GGA-PBEsol gives TaRh<sub>2</sub>(101) surface (No. 141) (7.6 Å thick layer) a work function Φ of 4.42 eV.
LDA predicts that the (110) surface of Ti2InGa (P4/mmm) (8.1 Å film) has a work function Φ of 4.30 eV.
r²SCAN predicts that Ca<sub>5</sub>Pd<sub>4</sub>Au(110) surface (No. 123) (9.9 Å thick layer) has a work function Φ of 2.98 eV.
GGA-PBEsol predicts that a slab model of the (110) surface of Zr<sub>5</sub>In<sub>3</sub> (film thickness ca. 8 Å, Miller indices {101} referred to the underlying tetragonal lattice) has a work function Φ of 4.22 eV.
GGA-PBEsol gives MgRh<sub>2</sub>Si(110) surface (No. 225) (8.4 Å thick layer) a work function Φ of 4.42 eV.
MVS gives BaMgPt<sub>2</sub>Al(100) surface (No. 119) (6.4 Å thick layer) a work function Φ of 3.45 eV.
HISS+SOC predicts that IrPt(100) surface (No. 129) (5.5 Å thick layer) has a work function Φ of 5.76 eV.
HISS predicts that Sc<sub>5</sub>Co<sub>4</sub>Cu(110) surface (No. 123) (6.5 Å thick layer) has a work function Φ of 3.56 eV.
TASK gives a slab model of the (110) surface of YPd<sub>2</sub>Sn (thickness ≈ 7 Å, Au substituted for the outermost Pd) a work function Φ of 3.41 eV.
GGA-PBEsol predicts that YP<sub>5</sub>(001) surface (No. 11) (15.5 Å thick layer) has a work function Φ of 3.65 eV.
HSE06 gives CuZrP<sub>2</sub>(100) surface (No. 129) (8.9 Å thick layer) a work function Φ of 4.59 eV.
HSE06 predicts that Sc<sub>4</sub>SbBi<sub>3</sub>(010) surface (No. 13) (8.3 Å thick layer) has a work function Φ of 4.05 eV.
As measured, Cu (Fm-3m) has a work function of 4.46 eV (mean of literature values, contact potential). OFR2 gives the (10-11) surface of Cu (R-3m) (10.8 Å film) a work function Φ of 4.70 eV.
BEEF-vdW predicts that the (11-20) surface of Ba5Sr2Au2 (P-3m1) (6.7 Å film) has a work function Φ of 2.66 eV.
GGA-PBEsol gives Y<sub>6</sub>GaTe<sub>5</sub>(010) surface (No. 12) (6.4 Å thick layer) a work function Φ of 3.15 eV.
r²SCAN gives Sc<sub>2</sub>In<sub>2</sub>S(11-20) surface (No. 166) (5.2 Å thick layer) a work function Φ of 3.63 eV.